Computed values

[r²SCAN] KNa2YSi6O15 (Imma): average atomic basin volume of potassium from Bader analysis = 20.9 Å³, average atomic basin volume of sodium from Bader analysis = 8.5 Å³, average atomic basin volume of yttrium from Bader analysis = 12.5 Å³, average atomic basin volume of silicon from Bader analysis = 2.8 Å³, average atomic basin volume of oxygen from Bader analysis = 18.1 Å³
[r2SCAN+rVV10] Cl₆KTlZn (#149): average atomic basin volume of potassium from Bader analysis = 21.6 Å³, average atomic basin volume of thallium from Bader analysis = 17.7 Å³, average atomic basin volume of zinc from Bader analysis = 10.3 Å³, average atomic basin volume of chlorine from Bader analysis = 32.2 Å³
[r²SCAN] MgTiIr4Zn2 (P4/mmm): plasma frequency ωp = 5.49 eV, RMS Fermi velocity = 6.89 ×10⁵ m/s, ρ0λ product = 11.9 ×10⁻¹⁶ Ω m²
[r2SCAN+rVV10] K₃S₆ScY₂ (#12): average atomic basin volume of potassium from Bader analysis = 20.4 Å³, average atomic basin volume of yttrium from Bader analysis = 14.4 Å³, average atomic basin volume of scandium from Bader analysis = 10.5 Å³, average atomic basin volume of sulfur from Bader analysis = 32.4 Å³
[r2SCAN+rVV10] K₂S₂SeV (#2): S 3p orbital occupancy per atom = 4.8, sulfur 3p band centre (filled states only, valence band top at zero) = -2.99 eV
[r²SCAN] Ca2MgZn4Ge3 (P-4m2): bulk modulus = 64 GPa
[r²SCAN] Cr₃Pd₁₂Ti (#123): g(EF) = 1.07 per eV per atom
[r2SCAN+rVV10] C₁₂H₁₂F₃NO₃S (#1): magnitude of the S quadrupole coupling constant = 11.3 MHz, highest-frequency S NQR line = 5.66 MHz
[r2SCAN+rVV10] C₃₈H₃₀S₂ (#2): modulus of rigidity = 5.6 GPa, elastic modulus (E) = 14.5 GPa, negative ratio of transverse to axial strain = 0.30, density = 1.38 g/cc, bulk modulus = 11.2 GPa, universal anisotropy index A^U = 2.7
[r2SCAN+rVV10] C₁₆H₁₀N₄O₄ (#2): C 2p orbital occupancy per atom = 2.6, carbon 2p band centre (filled states only, valence band top at zero) = -4.69 eV, H 1s orbital occupancy per atom = 0.7, hydrogen 1s band centre (filled states only, valence band top at zero) = -4.96 eV, O 2p orbital occupancy per atom = 4.4, oxygen 2p band centre (filled states only, valence band top at zero) = -3.12 eV
[r2SCAN+rVV10 shifted to the HSE06 gap] SmTe₂Tl (#166): n(E ⊥ c) at 589 nm = 3.48, RI at 589 nm (along c) = 3.52
[r²SCAN] Ga₃Ir₂Sc₃ (#189): single-crystal elastic constant C11 = 157 GPa, single-crystal elastic constant C12 = 95.8 GPa, single-crystal elastic constant C13 = 100 GPa, single-crystal elastic constant C33 = 99.7 GPa, single-crystal elastic constant C44 = 72.8 GPa
[r2SCAN+rVV10] BaSiP2 (C2/c): me* at 3° from the ab-plane normal = 0.90 mₑ, effective electron mass m*e (⊥ to that direction) = 0.32 mₑ
[r²SCAN] K₂N₃Re (#63): energy above the convex hull = 48 meV/atom, cohesive energy (E_coh) = 4.38 eV per atom, density = 4.16 g/cc, heat of formation with spin-orbit effects included = -0.428 eV per atom
[HSE06] CaSe₂Sn (#129): calculated direct gap Eg^dir = 0.64 eV, calculated band-gap energy (incl. SOC) = 0.57 eV, calculated lowest direct energy gap with spin–orbit effects = 0.58 eV
[r²SCAN] MgZr₇ (#225): mean atomic volume = 23.1 Å3/atom
[r²SCAN] NdCdTl (P63/mmc): wavelength at the reflectance minimum = 460 nm, reflectivity at the dip = 50 %
[HSE06] FeAmO3 (Pnma): calculated direct gap Eg^dir = 2.85 eV
[r²SCAN] Au₄MnSc (#123): electric field gradient Vzz at Sc = -0.26 ×10²¹ V/m², (Vxx − Vyy)/Vzz at the Sc site = 0.00, magnitude of the Sc quadrupole coupling constant = 1.39 MHz, highest-frequency Sc NQR line = 0.299 MHz, electric field gradient Vzz at Mn = -0.70 ×10²¹ V/m², (Vxx − Vyy)/Vzz at the Mn site = 0.00
[r²SCAN] B₂BaSe₆ (#64): m*_DOS (electrons) = 2.9 mₑ, effective DOS Nc (T = 300 K) = 1.2e+20 cm⁻³, energy separation to the next conduction band = 0.07 eV, hole effective mass = 0.78 mₑ, hole DOS mass mdh = 0.78 mₑ, effective density of states in the valence band at room temperature = 1.7e+19 cm⁻³
[r²SCAN] Pt13Ag3 (Amm2): mean atomic volume = 15.6 Å3/atom
[r²SCAN] Au12In3Ga (P4/mmm): E_f = -0.09 eV per atom
[r²SCAN] LaSn₅ (#71): unscreened Drude plasma frequency ħω_p = 5.51 eV, smallest principal Drude plasma energy ħω_p = 4.19 eV, lowest plasmon energy = 13.08 eV, LSPR quality factor −ε′/ε″ (λ = 633 nm) = 0.61, solar absorptance of an opaque sample = 29 %, luminous transmittance of a 10 nm thick film = 17 %
[r²SCAN] CaF₄Pd (#14): largest sphere-integrated spin magnetisation = 1.39 μ_B, avg. spin splitting (VBM − 1 eV to VBM) = 0.023 eV, average spin splitting in the lowest 1 eV of unoccupied states = 0.009 eV, energy of the lowest competing magnetic order relative to the lowest altermagnetic order = 0.0 meV per magnetic atom